Simulation summary

[HSE] Si, Os_i, charge +1, spin 1/2, about D2d symmetry, nucleus: Si with 4 Si at 2.33 to 2.39 Å and 1 Os at 2.46 Å, 2.46 Å from the atom with the most spin, mean of 4 alike (remark: sensitive to the k-mesh): Voronoi spin population of the atom = 0.072 electrons, s-projected spin magnetization within the atom's PAW sphere = 0.002 electrons, local p-channel spin population (PAW-sphere projection) = 0.029 electrons, d-orbital spin population in the atom's PAW sphere = -0.001 electrons